First-principles data

LDA run on (010)-oriented BiSb₃S₂Te₄ surface in No. 8, 8.3 Å slab finished: ionization energy = 5.12 eV
PBEsol run on (101̄1)-oriented ordered Si₀.₅Sn₀.₅ surface in No. 166, H-passivated thin film, t = 7.1 Å finished: ionization energy = 4.26 eV
vdW-DF-cx run on NaI in Fm-3m, (110) surface, 9.1 Å film finished: ionization energy = 5.76 eV; vs measured: NaI (Fm-3m): ionisation energy = 7.3 eV (photoemission threshold)
PW91 run on 3R-MoSSe in R3m, sheet, 4 layers (remark: doubtful) finished: ionization energy = 5.77 eV
HSE06@PBE run on ordered Hf₀.₅Zr₀.₅O₂, (010) thin film, approximately 10 Å thick, indexed in the ordered unit cell, with Se on the outermost O sites finished: ionization energy = 6.98 eV
PBE run on (110)-oriented Rb₂KScH₆ surface in No. 225, 9.7 Å slab finished: ionization energy = 4.70 eV
r²SCAN run on (010)-oriented ordered GeS₀.₂Te₀.₈ surface in No. 8, 6.1 Å slab finished: ionization energy = 4.76 eV
PBE run on CaH₂O₂, two-dimensional structure finished: ionization energy = 4.90 eV
MS2 run on (110)-oriented zinc blende Si₀.₅Ge₀.₅ surface, H-passivated thin film, t = 17.7 Å finished: ionization energy = 4.73 eV
HSE06@PBE run on PAsO₄, F incorporated on the O sublattice (site 1 of 3) in a sheet, 1 out of 16 (remark: doubtful) finished: ionization energy = 6.47 eV
PBE run on ZrSiC2 in P63mc, (10-10) surface, 8.8 Å film finished: ionization energy = 4.19 eV
revPBE run on (101̄0)-oriented lutetium(III) fluoride surface in No. 164, 13.4 Å slab finished: ionization energy = 8.67 eV
HSE06@PBE run on (110)-oriented rock salt lithium chloride surface, 10.7 Å slab finished: ionization energy = 7.71 eV
PBE0@PBE run on rock-salt CaSe in Fm-3m, (110) surface, 10.4 Å film finished: ionization energy = 5.26 eV
PBEsol run on GaAlNAs in P3m1, (11-20) surface, 3.5 Å film finished: ionization energy = 5.39 eV
PBEsol run on (112̄0)-oriented ordered PbS₀.₆Se₀.₄ surface in No. 166, 8.5 Å slab finished: ionization energy = 4.65 eV
HSE06@PBE run on KCl, (110) film, about 9 Å thick finished: ionization energy = 6.88 eV
LDA run on (100)-oriented beta-gallia surface in No. 12, 17.9 Å slab finished: ionization energy = 7.36 eV
PBE run on LiOH, neutral Li vacancy in a sheet, 24-atom cell finished: ionization energy = 5.35 eV
PBE run on (001)-oriented K2NiF4-type barium orthoplumbate surface, 13.4 Å slab finished: ionization energy = 4.01 eV
r²SCAN run on ordered Sn₀.₅Ge₀.₅Te₀.₂₅Se₁.₇₅, two-dimensional structure (remark: doubtful) finished: ionization energy = 5.89 eV
PBEsol run on ordered Zr₀.₅Ti₀.₅PtSe₂Te₂, two-dimensional structure (remark: doubtful) finished: ionization energy = 4.70 eV
r2SCAN+D3(BJ) run on (001)-oriented orthorhombic cadmium metastannate surface, 5.6 Å slab finished: ionization energy = 6.49 eV
PBEsol run on Ag2CO3 in P21/m, (001) surface, 4.9 Å film finished: ionization energy = 5.79 eV
PBE run on (110)-oriented tetragonal AGS surface, 4.0 Å slab finished: ionization energy = 6.26 eV
optB88-vdW run on In2GaAs3 in I-4m2, (100) surface, 6.3 Å film finished: ionization energy = 4.97 eV
r2SCAN+rVV10 run on Si2CO2 in I-4m2, sheet, 1 layer finished: ionization energy = 7.42 eV
LDA run on GeBi₂Te₄ in No. 166, two-dimensional structure, 2 layers thick finished: ionization energy = 4.93 eV
HSE06@PBE run on (100)-oriented Cd₃SSeTe surface in No. 44, 8.9 Å slab finished: ionization energy = 5.92 eV
PBE run on ordered HfSTe₀.₅Se₀.₅, two-dimensional structure finished: ionization energy = 5.19 eV
r²SCAN run on (112̄0)-oriented Ba₂PCl surface in No. 166, 9.2 Å slab finished: ionization energy = 3.02 eV
PBEsol run on (001)-oriented B1 lead monoselenide surface, 6.1 Å slab finished: ionization energy = 4.38 eV